Simulation summary

| Crystal | System | Method | Remark | BE (positive if bound) vs. 2 separate interstitial F 5.8 Å into a-In2O3, E_F set at the a-In2O3 VBM [eV] | Binding energy relative to 2 separated F interstitials 5.8 Å deep in amorphous In2O3 (positive for binding), with the Fermi level at the a-In2O3 midgap [eV] |
|---|---|---|---|---|---|
| an O vacancy with added 2 F near the interface of amorphous HfO2 on amorphous In2O3 | 2.4 Å into the amorphous In2O3 from interface 1 | hybrid DFT (HSE06) | one site in one model; a lower structure may be missing; not checked against measurements | 1.54 | 1.54 |